indium(III) selenide [#36] (carriers: electrons) was studied in hybrid DFT (HSE06), where its smallest HSE06 direct gap between the first and second conduction bands near the band edge (up to 5 eV) equals 0.47 eV and its limited density-of-states mass md for electrons with the HSE06 hybrid functional equals 0.29 mₑ. B1 F4 Ga1 [#121] was studied in hybrid DFT (HSE06), where its smallest HSE06 direct gap between the first and second conduction bands near the band edge (up to 5 eV) equals 1.24 eV. ZnBe2Te3 [Cmc21] was studied in hybrid DFT (HSE06), where its smallest HSE06 direct gap between the first and second conduction bands near the band edge (up to 5 eV) equals 0.22 eV. half-Heusler TiNiGe [F-43m] was studied in hybrid DFT (HSE06), where its smallest HSE06 direct gap between the first and second conduction bands near the band edge (up to 5 eV) equals 1.03 eV. Be3 P2 Se2 Si1 [#115] was studied in hybrid DFT (HSE06), where its smallest HSE06 direct gap between the first and second conduction bands near the band edge (up to 5 eV) equals 0.55 eV. Al5 C3 N1 [#194] was studied in hybrid DFT (HSE06), where its smallest HSE06 direct gap between the first and second conduction bands near the band edge (up to 5 eV) equals 0.06 eV. orthorhombic zinc germanium nitride [#33] was studied in hybrid DFT (HSE06), where its smallest HSE06 direct gap between the first and second conduction bands near the band edge (up to 5 eV) equals 2.48 eV. Al3BC [P63/mmc] was studied in hybrid DFT (HSE06), where its smallest HSE06 direct gap between the first and second conduction bands near the band edge (up to 5 eV) equals 0.30 eV. Ba2 Ge1 S10 Sb4 [#135] was studied in hybrid DFT (HSE06), where its smallest HSE06 direct gap between the first and second conduction bands near the band edge (up to 5 eV) equals 0.33 eV. Within hybrid DFT (HSE06), Al2Si7C7N2 [P3m1] is found to have a smallest HSE06 direct gap between the first and second conduction bands near the band edge (up to 5 eV) of 0.87 eV. Within hybrid DFT (HSE06), Al1 As2 Ga1 Ge1 Si1 [#156] is found to have a smallest HSE06 direct gap between the first and second conduction bands near the band edge (up to 5 eV) of 0.42 eV and a limited density-of-states mass md for electrons with the HSE06 hybrid functional of 1.62 mₑ. Zr2NbTe7 [I4/mmm] (carriers: electrons) was studied in hybrid DFT (HSE06), where its smallest HSE06 direct gap between the first and second conduction bands near the band edge (up to 5 eV) equals 0.64 eV and its limited density-of-states mass md for electrons with the HSE06 hybrid functional equals 0.39 mₑ. ordered Mg0.5Zn0.5Te [#160] (carriers: electrons) was studied in hybrid DFT (HSE06), where its smallest HSE06 direct gap between the first and second conduction bands near the band edge (up to 5 eV) equals 1.42 eV. Within hybrid DFT (HSE06), B1 C5 K1 [#187] (carriers: electrons) is found to have a smallest HSE06 direct gap between the first and second conduction bands near the band edge (up to 5 eV) of 0.00 eV. arsenic triselenide [#62] (carriers: electrons) was studied in hybrid DFT (HSE06), where its smallest HSE06 direct gap between the first and second conduction bands near the band edge (up to 5 eV) equals 0.00 eV and its limited density-of-states mass md for electrons with the HSE06 hybrid functional equals 1.02 mₑ. InSiPSe [R3m] was studied in hybrid DFT (HSE06), where its smallest HSE06 direct gap between the first and second conduction bands near the band edge (up to 5 eV) equals 0.56 eV and its limited density-of-states mass md for electrons with the HSE06 hybrid functional equals 1.16 mₑ. HfSeS [P3m1] was studied in hybrid DFT (HSE06), where its smallest HSE06 direct gap between the first and second conduction bands near the band edge (up to 5 eV) equals 2.71 eV and its limited density-of-states mass md for electrons with the HSE06 hybrid functional equals 1.98 mₑ. the potassium niobium selenide KNbSe2 [#194] was studied in hybrid DFT (HSE06), where its smallest HSE06 direct gap between the first and second conduction bands near the band edge (up to 5 eV) equals 0.02 eV and its limited density-of-states mass md for electrons with the HSE06 hybrid functional equals 2.11 mₑ. Within hybrid DFT (HSE06), the lutetium copper zinc telluride LuCuZn2Te4 [#160] is found to have a smallest HSE06 direct gap between the first and second conduction bands near the band edge (up to 5 eV) of 1.33 eV and a limited density-of-states mass md for electrons with the HSE06 hybrid functional of 1.49 mₑ. Within hybrid DFT (HSE06), ordered GeSe0.5S0.5 [#11] is found to have a smallest HSE06 direct gap between the first and second conduction bands near the band edge (up to 5 eV) of 0.00 eV and a limited density-of-states mass md for electrons with the HSE06 hybrid functional of 1.08 mₑ. PbLa10S16 [P-4] (carriers: electrons) was studied in hybrid DFT (HSE06), where its smallest HSE06 direct gap between the first and second conduction bands near the band edge (up to 5 eV) equals 0.21 eV. Cu1 Ga3 P2 S2 [#6] (carriers: electrons) was studied in hybrid DFT (HSE06), where its smallest HSE06 direct gap between the first and second conduction bands near the band edge (up to 5 eV) equals 0.96 eV. Within hybrid DFT (HSE06), Bi4Ti3O12 [I-43d] (carriers: electrons) is found to have a smallest HSE06 direct gap between the first and second conduction bands near the band edge (up to 5 eV) of 0.03 eV. Within hybrid DFT (HSE06), YIn11N12 [P3m1] is found to have a smallest HSE06 direct gap between the first and second conduction bands near the band edge (up to 5 eV) of 0.58 eV.